DFT results

Formula; Space group; System; Functional; Result
SnSi4C2Ge3; Cm; -; r²SCAN; density of states N(E) averaged over approximately EF ± 0.4 eV 0.135 states/eV per atom
BaMnAl3; Pm-3m; -; r²SCAN; density of states N(E) averaged over approximately EF ± 0.4 eV 0.374 states/eV per atom
Hf3Cu6Ga5; C2/m; -; r2SCAN+SOC; density of states N(E) averaged over approximately EF ± 0.4 eV 0.372 states/eV per atom
La2SiGe; P2_1/m; -; HSE03; "density of states N(E) averaged over approximately EF ± 0.4 eV 0.666 states/eV per atom; mixing enthalpy with respect to Cmcm LaGe and Cmcm LaSi 7.551 meV per atom"
AlWO4; Cmmm; Lu(W), 25% Lu-doped; v2-sregTM; density of states N(E) averaged over approximately EF ± 0.4 eV 0.127 states/eV per atom
BiAu5Mg; P4/mmm; Au(Bi) (q = 0), 28-atom host supercell; HSE; density of states N(E) averaged over approximately EF ± 0.4 eV 0.299 states/eV per atom
Al2CuAg3; P3m1; Ga(Al) (site 2 of 2), 1 of 8 replaced; r²SCAN; density of states N(E) averaged over approximately EF ± 0.4 eV 0.275 states/eV per atom
FeMn5Ge3; P6_3/mcm; Cu(Mn) (11-fold site), 1 of 20 replaced; HSE03; "density of states N(E) averaged over approximately EF ± 0.4 eV 0.349 states/eV per atom; spin polarisation of the electronic states near the Fermi level -47.09 %; total magnetic moment per cell 73.43 μ_B; largest on-site spin moment 3.596 μ_B"
SnNbZr; I4/mmm; Pb(Sn), 1 of 10 replaced; HSE; density of states N(E) averaged over approximately EF ± 0.4 eV 0.453 states/eV per atom
2H-NbS2; P63/mmc; -; HSE; density of states N(E) averaged over approximately EF ± 0.4 eV 0.609 states/eV per atom
AgRuSc4; P4/mmm; Vac(Sc) (q = 0) (next to 4 Ag and 9 Sc), 24-atom host supercell; HSE; density of states N(E) averaged over approximately EF ± 0.4 eV 0.583 states/eV per atom
PtTaSe3Te; Cm; Nb(Ta), 25% Nb-doped; r2SCAN+rVV10; density of states N(E) averaged over approximately EF ± 0.4 eV 0.460 states/eV per atom
NiAlMo8W2; P-1; -; r²SCAN; "density of states N(E) averaged over approximately EF ± 0.4 eV 0.790 states/eV per atom; polycrystalline shear modulus in the Voigt-Reuss-Hill approximation 103.3 GPa; Young's modulus (Voigt–Reuss–Hill average) 272.5 GPa; mixing enthalpy with respect to C2/m WMo4Al and C2/m WMo4Ni 7.099 meV per atom; VRH Poisson's ratio 0.319; longitudinal sound velocity vl (polycrystalline) 5.924 km s⁻¹"
Y12Ni6Sn; Im-3; -; GGA-PBEsol; density of states N(E) averaged over approximately EF ± 0.4 eV 0.839 states/eV per atom
Al4AgNi2Co; P4/mmm; Vac(Ni) (q = 0), 32-atom host supercell; HSE; "density of states N(E) averaged over approximately EF ± 0.4 eV 0.216 states/eV per atom; spin polarisation of the electronic states near the Fermi level -8.57 %; total magnetic moment per cell 5.917 μ_B; largest on-site spin moment 1.448 μ_B"
W6Se3S; Amm2; -; GFN1-xTB (tight binding); density of states N(E) averaged over approximately EF ± 0.4 eV 0.668 states/eV per atom